First-principles data

one-shot HSE06 on r2SCAN+rVV10 orbitals and geometries predicts that a free-standing (110) film of 8 cation layers cut from polar orthorhombic (Pca21) ZrO2 (polar axis c, with 2 H2O taken up on each face per 37 Å² cell) (remark: not checked against measurements; sensitive to the arrangement of H; the k-mesh can miss a band edge) has an IP (average of both sides) of 7.49 eV, an E_vac − E_CBM averaged over both faces of 1.71 eV and a theoretical band gap (counting any surface states) of 5.78 eV.
HSE06 on r2SCAN+rVV10 geometries predicts that an isolated slab with 6 metal-atom layers built from bulk non-polar Pbcn HfO2 in the (001) orientation (hkl in the 4.9 × 5.7 × 5.2 Å cell setting, 1 H2O/28 Å² adsorbed on each face) (remark: this method missed its lab check; sensitive to the arrangement of H; the k-mesh can miss a band edge) has an IP (bulk VBM, average of both sides) of 7.53 eV.
r2SCAN+rVV10 gives an unsupported (110) slab of rutile TiO2 (space group P42/mnm) containing 4 cation layers (clean surface) (remark: not checked against measurements; the k-mesh can miss a band edge) an IP (average of both sides) of 7.71 eV, an E_vac − E_CBM averaged over both faces of 5.24 eV and a theoretical band gap (counting any surface states) of 2.47 eV.
r2SCAN+rVV10 predicts that a vacuum-separated Hf0.5Zr0.5O2 (111) slab containing 5 cation planes and constructed from the non-centrosymmetric orthorhombic structure (space group Pca2_1) (alternating hafnium and zirconium planes, polar direction c, 1 by 2 cell of area 91 Å² in which the positive face gains 1 OH⁻ and the negative face gains 1 H⁺) (remark: the same calculation in HSE06 missed its lab check; sensitive to the arrangement of H; the k-mesh can miss a band edge) has a bulk-referenced ionization potential of the positively polarized surface of 6.63 eV and an ionization energy from the bulk VBM at the negative polar surface of 7.34 eV.
r2SCAN+rVV10 predicts that an unsupported AlN(100) film (NaCl structure, Fm-3m, 4 cation layers) (clean surface) (remark: the same calculation in HSE06 missed its lab check; the k-mesh can miss a band edge) has an IP (bulk VBM, average of both sides) of 4.81 eV.
one-shot HSE06 on r2SCAN+rVV10 orbitals and geometries gives an unsupported (101) slab of rutile GeO2 (space group P42/mnm) containing 6 cation layers (clean surface) (remark: this method missed its lab check; the k-mesh can miss a band edge) an IP (bulk VBM, average of both sides) of 8.64 eV.
one-shot HSE06 on r2SCAN+rVV10 orbitals and geometries predicts that a free-standing (110)-cut slab of CaF₂-type CeO2 (Fm-3m) containing 8 cation planes (HF uptake: 2 per 42 Å² per face) (remark: not checked against measurements; sensitive to the arrangement of H; the k-mesh can miss a band edge) has an IE (higher-E_vac face) of 9.13 eV and a surface ionization potential on the side where the vacuum level lies lower of 7.23 eV.
one-shot HSE06 on r2SCAN+rVV10 orbitals and geometries gives a freestanding ZnO thin film with (10-10) orientation and 3 cation layers derived from the wurtzite structure (P63mc) (clean surface) (remark: this method missed its lab check; the k-mesh can miss a band edge) an IP (bulk VBM, average of both sides) of 7.45 eV.
one-shot HSE06 on r2SCAN+rVV10 orbitals and geometries predicts that a vacuum-separated HfO2 (001) slab containing 6 cation planes and constructed from the non-centrosymmetric orthorhombic structure (space group Pca2_1) (polar axis c, 1×2 cell, with 2 × (OH⁻ added on the positive face and H⁺ added on the negative face), doped with 1 La for Hf and 1 interstitial H per 52 Å² cell, dopants in the middle layers) (remark: not checked against measurements; sensitive to the arrangement of H; the k-mesh can miss a band edge) has an ionization energy at the positive polar face of 7.67 eV, an ionisation energy at the polarisation's negative face of 7.75 eV, an electron affinity E_vac − EC on the side with positive bound polarization charge of 2.14 eV, an electron affinity of the negative polar surface of 2.23 eV and a theoretical band gap (counting any surface states) of 5.52 eV.
one-shot HSE06 on r2SCAN+rVV10 orbitals and geometries gives a vacuum-separated HfO2 (100) slab containing 6 cation planes and constructed from the non-centrosymmetric orthorhombic structure (space group Pca2_1) (clean 1×2 slab, polar direction c, 1 V_O and 2 substitutional Al on Hf sites per 51 Å² cell, dopants in cation layer 2 (surface = 1)) (remark: not checked against measurements; the doped film is only metastable; the k-mesh can miss a band edge) an ionisation energy at the face closer to the dopants of 8.35 eV, an ionisation energy of the far face of 8.42 eV, a χ (dopant-side surface) of 3.03 eV, an electron affinity χ on the far side of the film of 3.10 eV and a theoretical band gap (counting any surface states) of 5.32 eV.
HSE06 on r2SCAN+rVV10 geometries gives a free-standing (0001) film of 2 cation layers cut from wurtzite (P63mc) GaN (2×2 cell, with 3 × (F⁻ added on the positive face and H⁺ added on the negative face) per 35 Å² cell) (remark: this method missed its lab check; sensitive to the arrangement of H; the k-mesh can miss a band edge) a bulk-referenced ionization potential of the positively polarized surface of 7.89 eV and an ionization energy from the bulk VBM at the negative polar surface of 4.89 eV.